Calculated properties

At the r2SCAN+rVV10//rev-vdW-DF2 level, N2H4 adsorbed on Mo(321) precovered with 10.8 F per nm² (1.11 nm² cell) (remark: the same calculation in rev-vdW-DF2 missed its lab check on clean surfaces; the layer rearranges into a higher form than its reference, and a lower one may exist) shows a surface binding energy of the adsorbate, E_b (negative if bound) of -1.51 eV and a ΔE_ads relative to the clean surface (positive = weaker adsorption) of 0.54 eV.

At the HSE06 level, interstitial F in amorphous Ga-Zn oxide (Ga:Zn = 1:1) (mean over 4 sites with 3 Zn around the defect's anion) (remark: a learned potential made the glass; not checked against measurements; a lower hop is often missed; one hop doesn't show how mobile it is) shows a smallest single-hop migration energy barrier for F at charge -1 of 0.91 eV.

According to rev-vdW-DF2, the reaction Al(C2H5)(EtCp)* → Al(EtCp)* + C2H5* on Al-terminated NiAl(100) (remark: this method puts whole depositions too far uphill; an adsorbate's ring lies on the surface, and has nearly left its metal) has a Δ_rE for separately adsorbed species of -0.41 eV.

At the rev-vdW-DF2 level, CHOH adsorbed on Ru(0001) precovered with 1.3 dmbd per nm² (1.59 nm² cell, dmbd: 2,3-dimethylbutadiene) (remark: this method missed its lab check on clean surfaces; an adsorbed state may be short-lived) shows a ΔE_form with CH4, H2O and H2 gases as the energy reference of 1.22 eV.

At the RPBE ΔSCF on r2SCAN+rVV10 geometries level, a C atom (bonded to H, C and S, and to Co of the surface; one of 2 alike) of intact adsorbed thiophene on bare Co(0001) surface (surface coverage 1.19 nm⁻²) (remark: its lab check passed, but had no case like this; at best metastable, as a reacted form is lower) shows a C 1s BE (vs. E_F, one-point calibration to experiment) of 284.53 eV.

At the LAK on r2SCAN geometries level, an O atom (bonded to 3 In and 1 Zn; 3.19 Å from the defect) at an O vacancy with one H 2.5 Å away (charge -1; as H on metal; the missing O was bonded to 3 In and 1 Zn; the metals nearest to the vacant site are In at 1.6 Å, In at 1.8 Å, Zn at 2.7 Å, In at 2.7 Å and In at 3.3 Å) in amorphous In-Ga-Zn oxide (In:Ga:Zn = 5:1:3) (remark: such values missed their lab check; a learned potential made the glass; metals trap two of the electrons, and in HSE06 such forms are almost never as stable as charge +1) shows a ¹⁷O quadrupole coupling C_Q (eQV_zz/h) of 3.21 MHz.

According to r2SCAN, interstitial O in amorphous Ga-Zn oxide (Ga:Zn = 1:2) (at a site where it rests at charge 0 as a peroxide ion, with O bonded to Ga at 1.89 Å, Zn at 1.98 Å, and O bonded to Zn at 1.96 Å, Zn at 1.98 Å, Fermi level at the conduction band minimum, against ½O2) (remark: a learned potential made the glass; not checked against measurements, and a related check on crystals missed; one site in one model; includes a lasting rearrangement of the glass) has a formation energy in charge state -2 of -2.02 eV.

At the binary-encounter-Bethe (BEB) theory on G0W0 levels//ωB97X-D3(BJ) level, gaseous GeCl4(NH3) (name: amminetetrachlorogermanium) (remark: not checked against measurements) shows a σ_ion (total, electron impact, 12 eV) of 0.290 Å², a σ_ion (total, electron impact, 15 eV) of 2.97 Å², a σ_ion (total, electron impact, 20 eV) of 7.80 Å², a σ_ion (total, electron impact, 30 eV) of 14.3 Å², a σ_ion (total, electron impact, 50 eV) of 19.4 Å² and a σ_ion (total, electron impact, 70 eV) of 20.1 Å².

According to r2SCAN with semicore states, a Ga atom (bonded to 4 O at 1.83 to 1.93 Å) in amorphous In-Ga oxide (In:Ga = 3:1) (defect-free, quenched sample 7) (remark: such values missed their lab check; a learned potential made the glass; the sign means little, as η is near 1) has a ⁷¹Ga C_Q of -18.8 MHz.

According to r2SCAN+rVV10, the reaction B-N + CH3OH → B-OCH3 + H-N of one molecule with one B-N bond in amorphous SiBCN containing 8 atomic percent hydrogen (modeled as Si28B24N54C8H10) (for cleavage of one 1.46 Å bond selected for a low saddle-point energy, between the attacked B (bonded to 2 N, 1 C) and the leaving N (bonded to 1 B, 2 Si, at 109° and 114° to the bond)) (remark: the glass is a bond-switching model; this glass's gap and easiest reactions may be those of defects; the attacked bond doesn't fully break) has a ΔZPE‡ relative to the separated gas molecule and glass host of -0.04 eV and a ZPVE contribution to the reaction energy ΔE_r (w.r.t. the gas-phase reactant and guest-free glass) of 0.07 eV.

At the HSE06 level, the complex formed by germanium incorporated on the gallium sublattice and manganese incorporated on the gallium sublattice (Ge_Ga–Mn_Ga) in GaN (ground-state structure at each charge state q) (remark: not checked against measurements) shows a relaxation volume ΔV_rel of the +1 charge state, Fermi energy at the valence band edge of 0.5 Å³, a relaxation volume in charge state +1 with the Fermi level at the conduction band minimum of 6.6 Å³, a strain derivative of the defect formation energy, dE_f/dε, for biaxial tension in the (001) plane, q = +1, E_F at the VBM of -96 meV/%, a dE_f/dε for uniaxial stress ∥ [100] (ε > 0 in tension, q = +1, E_F = E_VBM, min. over orientations) of -40 meV/% and an upper limit over orientations of the formation energy vs. tensile strain slope, uniaxial stress along [100], charge +1, Fermi energy at the valence band edge of -24 meV/%.

According to ωB97M-V//r2SCAN+rVV10, the reaction O-H* + AlCl3 → O-AlCl2* + HCl (first ligand exchange) on hydroxylated anatase TiO2(001), with 4.7 terminal OH per nm² (1.28 nm² cell) (remark: not checked against measurements) has an adsorption energy prior to reaction, negative for binding of -2.20 eV, a reaction energy with both reactants and products at infinite separation of -1.65 eV, an energy of the adsorbed products relative to the separated reactants, before desorption of -1.96 eV and an energy needed to release the adsorbed product into the gas phase of 0.31 eV.